Compound & Symmetry & Case & Method & Remark & Result \\
\hline
IrAl & Pm-3m & free-standing 1.06 nm thick (110) film, 5 atomic layers, with 7.9 H atoms/nm² adsorbed in an ordered layer on the top face & PBEsol on rescaled r²SCAN geometries & - & N(E$_F$) per atom of the conductor 0.244 states/(eV atom) \\
gaseous Ta(NMe2) & - & name: (dimethylamido)tantalum & ωB97X-D3(BJ) & - & r(Ta-N) 1.930 Å \\
diffusion of the Al interstitial or interstitialcy along the Σ5 (001) twist grain boundary in diamond-cubic Si & - & charge +1 & PBEsol & not checked against measurements; no finite-size charge correction & [310] migration barrier 1.30 eV; [$\bar{1}$30] migration barrier 1.37 eV \\
gas-phase reaction Ti(OiPr)4 → TiH(OiPr)3 + Me2CO & - & - & PBE0-D3(BJ) & not checked against measurements & ΔH(298 K) of reaction 204.1 kJ mol⁻¹; reaction entropy at 298 K and 1 bar 204 J/(mol K) \\
diamond (111) face with all top-layer carbon atoms singly terminated by hydrogen & - & band of the C-H stretch of CH bonded to three C (4 modes per cell) at the reacting site before the step C-H* + SiMe3(NMe2) → C-SiMe3* + HNMe2, 0.9 nm² cell & PBEsol & - & harmonic band position averaged over modes with intensities as weights 2864 cm⁻¹ \\
two-atom system of uncharged Fe and Ru in free space & - & lowest electronic state found & scalar-relativistic r²SCAN & - & splitting between the two lowest-energy electron configurations found (R = 0.25 Å) 0.47 eV; splitting between the two lowest-energy electron configurations found (R = 0.35 Å) 0.43 eV; splitting between the two lowest-energy electron configurations found (R = 0.4 Å) 0.36 eV; splitting between the two lowest-energy electron configurations found (R = 0.45 Å) 0.05 eV; splitting between the two lowest-energy electron configurations found (R = 0.5 Å) 0.05 eV; splitting between the two lowest-energy electron configurations found (R = 0.6 Å) 0.01 eV \\
the reaction MoH* + H* → Mo* + H2* on Si-terminated tetragonal MoSi2(112) & - & - & optB88-vdW//rev-vdW-DF2 & the same calculation in rev-vdW-DF2 missed its lab check; probably too high; only an estimate, as no saddle converged & ΔE‡ from the separately adsorbed reactants 0.87 eV \\
monoclinic hafnium oxide & P2$_1$/c, no. 14 & S atom occupying an O lattice site (S$_{\mathrm{O}}$), on the O site with 3 Hf neighbours at a mean 2.08 Å, net spin 1 μB at charge +3 and 0 μB at charge +2 & HISS & it has rearranged away from the named sites; one charge is never the lowest (negative U); the host also self-traps holes; such barriers missed their lab check, and real ones can be far lower & classical barrier for hole capture at charge state +2 (configuration-coordinate diagram) 0.00 eV; Marcus barrier for hole capture in charge state +2 0.01 eV \\
Cl at a Σ = 13 (320)[001] symmetric tilt GB in face-centred cubic Cu & - & one solute atom per 0.69 nm² & RPBE & only its sign in r2SCAN was checked against measurements & Rice-Wang embrittlement energy per solute atom, signed negative for embrittlers and positive for cohesion enhancers, solute at its lowest-energy site on either fracture surface -2.88 eV \\
WRh$_3$ & P6$_3$/mmc, no. 194 & r2SCAN structure & PBEsol + Boltzmann transport with a constant relaxation time & the same calculation in r2SCAN missed its lab check on Hall coefficients for a constant mean free path & ordinary R$_H$ (B ∥ a, B → 0, 295 K) 3.40 ×10⁻¹⁰ m³/C; low-field ordinary Hall coefficient R$_H$ at 295 K for B ∥ c 8.47 ×10⁻¹⁰ m³/C; directionally averaged low-field Hall coefficient R$_0$ at T = 295 K 5.09 ×10⁻¹⁰ m³/C \\
clean TiN(100) & - & reaction [C6H6N]* + WF6 → F* + [C6H6N]WF5 at a full inhibitor layer of aniline (bound by aniline → C6H6N* + ½ H2; 4.5 per nm²), 1.78 nm² cell & r²SCAN+rVV10 & not checked against measurements; other bonds change too & ΔE$_r$ for non-interacting reactants going to non-interacting products 0.01 eV \\
Mo_n cluster (n = 5) adsorbed on a 1T-phase SnS$_2$ monolayer & - & lowest form found, unreacted with the surface & rev-vdW-DF2 & the same calculation in r2SCAN+rVV10 missed its lab check; a much lower form may have been missed; a larger cell may hold a lower, longer shape; rests on an intact structure that is metastable against reacting with the surface & −E$_{form}$ per atom of the adsorbed cluster, relative to isolated adatoms (positive = stable) 0.01 eV; energy cost of splitting off one atom as an isolated adatom -0.92 eV; formation energy per atom relative to the bulk metal 1.86 eV; mean adsorption energy per atom relative to free atoms (positive = exothermic) 4.90 eV \\
the gas-phase dissociative ionization e⁻ + SiCl3(OPh) → SiCl2(OPh) + Cl⁺ + 2 e⁻ & - & - & ωB97M-V//ωB97X-D3(BJ) & not checked against measurements & reaction threshold energy from thermochemistry at 0 K 17.88 eV \\
Ru(cyclo[C(CH2CH2)CHCHCHCH]) adsorbed on Ru(10-11) & - & - & rev-vdW-DF2 & - & adsorbate net charge from Bader charge analysis -0.18 e; adsorption-induced work function shift Δφ for a surface area of 0.93 nm² per adsorbate -1.01 eV; harmonic ν$_{max}$ of the adsorbate 3158 cm⁻¹ \\
Al(N(CH$_3$)$_2$)2(ad) + TiCl$_4$(ad) → Al(N(CH$_3$)$_2$)2Cl(ad) + TiCl$_3$(ad) on γ-TiAl(110) (Al-terminated) & - & - & RPBE//rev-vdW-DF2 & this method puts whole depositions too far uphill; may include the slab's own magnetism & reaction energy for separately adsorbed reactants and products 0.12 eV \\
Si–N bond-breaking reaction between HF$_2$⁻ and a cluster mimicking silicon nitride (Si(NHSiH$_3$)$_2$F-NHSiH$_3$) under aqueous conditions & - & 3 further explicit waters, etchant at 1 mol/L, associative path & B3LYP-D4/C-PCM & this method missed its lab check; ωB97M-V's Si-N barriers are far below those from measured etch rates & Gibbs energy change at 25 °C on going from the structure at the foot of the ωB97M-V barrier to the one at its top 50.5 kJ mol⁻¹ \\
cuprostibite (dicopper antimonide) & - & r2SCAN structure & r2SCAN & - & a-axis ρ₀λ figure of merit in the constant-mean-free-path approximation 10.7 ×10⁻¹⁶ Ω m²; resistivity–mean free path product for transport along c, constant-λ approximation 14.3 ×10⁻¹⁶ Ω m²; resistivity-mean free path product ρλ in the constant-λ approximation (from the orientationally averaged conductivity) 11.7 ×10⁻¹⁶ Ω m² \\
eta2-CuAl & - & (110) top surface, current in that plane and perpendicular to [1-10], single crystal with fully diffuse surfaces & r²SCAN + a Boltzmann size-effect model & not checked against measurements; its bulk resistivity comes from a calculation that missed its lab check & resistivity of a 5 nm wide square wire at 295 K 22.1 μΩ·cm; resistivity of a 10 nm wide square wire at 295 K 13.8 μΩ·cm; resistivity of a 20 nm wide square wire at 295 K 9.40 μΩ·cm \\
undercoordinated Si site (one dangling bond, three bonds to O) occupied by B instead of Si near the interface of SiO$_2$ on {0001}-oriented 4H-SiC & - & 4.6 Å into the amorphous SiO2 from interface 1, the Si face, (0001), of 4H-SiC against SiO2 & HSE06 & one site in one model; shallow levels aren't counted & most stable charge state from the VBM to the CBM of 4H-SiC 0.00 e \\
the gas-phase dissociative ionization e⁻ + SiH3(NCO) → SiH3 + NCO⁺ + 2 e⁻ & - & - & ωB97M-V//ωB97X-D3(BJ) & not checked against measurements & reaction threshold energy from thermochemistry at 0 K 16.65 eV \\
symmetric Σ21 (4$\bar{2}$1) [11$\bar{2}$] tilt boundary in FCC Al & - & - & PBEsol & not checked against measurements & work of separation per unit area 1.82 J/m^2 \\
gas-phase dissociative ionization e⁻ + MoCp(CO)2(NO) → MoCp(CO)(NO)⁺ + CO + 2 e⁻ & - & - & ωB97M-V//ωB97X-D3(BJ) & not checked against measurements; far from the other functionals; the double hybrid and the other functionals disagree & reaction threshold energy from thermochemistry at 0 K 8.95 eV \\
hydroxylated w-ZnO(0001) with a bridging OH coverage of 5.6 nm⁻² & - & N atom (in C6H18N3Zr; bonded to 2 C and Zr) of the adsorbed product of the step O-H* + Zr(NMe2)4 → O-Zr(NMe2)3* + HNMe2, coverage 0.92 per nm² & r²SCAN+rVV10 & the slab has an unscreened polarization field; the product may have lower forms & smallest bonded N–C distance 1.44 Å; d$_{max}$(N–C) 1.45 Å; interatomic distance between bonded N and Zr atoms 2.06 Å; height above the topmost non-hydrogen atom of the adsorbate-free surface 3.4 Å \\
gas-phase dissociation MoCp2H → MoCp2 + H & - & - & PBE0-D3(BJ)//ωB97X-D3(BJ) & not checked against measurements & BDE at 0 K 2.58 eV \\
amorphous InGaZnO4 & - & O atom (bonded to 1 Ga and 3 Zn; 3.72 Å from the defect) at interstitial H (charge -1; as a hydroxyl; nearest metals Zn at 2.6 Å, Ga at 2.7 Å, In at 2.7 Å, Zn at 2.8 Å and Ga at 2.8 Å) & r2SCAN & such values missed their lab check; a learned potential made the glass; metals trap two of the electrons, and in HSE06 such forms are almost never as stable as charge +1 & ¹⁷O quadrupole coupling C_Q (eQV_zz/h) -3.31 MHz; asymmetry parameter of the nuclear quadrupole interaction 0.42 \\
gaseous GeMe2I2 & - & name: diiododimethylgermane & B2GP-PLYP-D3(BJ)//ωB97X-D3(BJ) & not checked against measurements & vertical ionization energy 8.98 eV; adiabatic ionization energy (AIE) including structural rearrangement of the cation 8.65 eV; adiabatic electron affinity 1.18 eV \\
P-doped 3C-SiC (F-43m, 4.5×10²⁰ cm⁻³, 0.926% of C sites substituted) & - & periodic array of neutral dopants, at the undoped r2SCAN lattice, no spin-orbit coupling & LAK on r²SCAN geometries & not checked against measurements & ΔE$_V$ on doping (host-core aligned) -0.007 eV; Bloch character retained by the valence band edge 99 %; VBM weight on P 1.0 %; doping-induced conduction band edge shift (aligned at the host cores) -0.056 eV; remaining spectral weight at the bottom of the conduction band 99 %; P-projected weight of the conduction-band edge 1.2 % \\
F$_2$(ads) on a-Al$_2$O$_3$, OH site density 7.2 /nm² & - & coverage 0.90 per nm², intact & r²SCAN+rVV10 & one small patch, and a learned potential made the glass; the surface is metastable, as it has a lower form; at best metastable, as a reacted form is lower in r2SCAN+rVV10 & Q$_{Bader}$(adsorbate), net -0.42 e; shift in the local vacuum level above the surface upon adsorption 0.70 eV \\
wurtzite cadmium sulfide & P6$_3$mc, no. 186 & O interstitial defect (O$_{\mathrm{i}}$), with the pure elements as reservoirs & r²SCAN+rVV10 with HSE06 band edges & a lower state may be missing; not checked against measurements & defect formation energy at mid-gap 0.07 eV; favoured charge state with the Fermi energy at the middle of the band gap 0.00 e \\
wurtzite AlN with Sc on 16.7% of the cation sites, with the dopants filling whole columns along c & - & stress-free, Al40Sc8N48 cell & r²SCAN+rVV10 & - & effective CN of Al 4.0; average first-shell bond length of Al 1.895 Å; effective CN of Sc 4.0; average first-shell bond length of Sc 2.079 Å; effective CN of N 3.9; average first-shell bond length of N 1.913 Å \\
the gas-phase dissociative electron attachment e⁻ + SnH(NH2)3 → Sn(NH2)3⁻ + H & - & - & CCSD(T)//ωB97X-D3(BJ) & not checked against measurements & reaction threshold energy from thermochemistry at 0 K 0.95 eV \\
SbFBr + Br⁺ + 2e⁻ channel in the electron ionization of gas-phase SbFBr$_2$ & - & - & CCSD(T)//ωB97X-D3(BJ) & not checked against measurements & reaction threshold energy from thermochemistry at 0 K 14.53 eV \\